Computed values

interstitial O near the interface of SiO₂ with the ±c faces of 4H-SiC, SiO₂/4H-SiC(0001̄) C-face interface 2, 3.9 Å into the amorphous SiO₂, neighbours 2 Si at q = 0 and 2 Si at q = -2 by DFT-HSE06 (remark: one site in one model; includes a wider rearrangement of the stack; its rebonding leaves an atom further out short of a bond; the defect moves or rebonds away from this site; not converged with the cell's size; its depth differs with its charge; this method missed its lab check) -> (-1/-2) charge transition level above the VBM of 4H-SiC 0.47 eV, thermodynamic charge-transition level ε(-1/-2) below the conduction-band minimum of 4H-SiC 2.67 eV, thermodynamic transition level ε(-1/-2) relative to the valence band maximum of amorphous SiO₂ 2.61 eV, trap depth below the conduction band of amorphous SiO₂, -1/-2 transition 4.86 eV